We ran PBEsol ΔSCF on r2SCAN+rVV10 geometries on a surface In atom (bonded to 5 O, and to N of the adsorbate; 1.0 Å below the adsorbate-free surface's top heavy atom) beside the adsorbed product of the step O-H* + Hf(NEtMe)4 → O-Hf(NEtMe)3* + HNEtMe on hydroxylated (111)-oriented slab of bixbyite In2O3 with 3.4 bridged OH groups per nm² (θ = 0.56 nm⁻²) (remark: its lab check passed, but had no case like this; its calibration, in a metal, may not carry over; the product may have lower forms) and found that its In 3d5/2 core ionization energy (relative to the vacuum level of the surface with no adsorbate, calibrated using one experimental peak) is 448.20 eV.
We ran r2SCAN ΔSCF on r2SCAN+rVV10 geometries on an In atom (bonded to 3 N, and to 2 O of the surface) of intact adsorbed In(NMe2)3 on bare amorphous InGaZnO4 (coverage 0.86 per nm²) (remark: its lab check passed, but had no case like this; one small patch, and a learned potential made the glass; its calibration, in a metal, may not carry over) and found that its In 3d5/2 core ionization energy (relative to the vacuum level of the surface with no adsorbate, calibrated using one experimental peak) is 450.70 eV.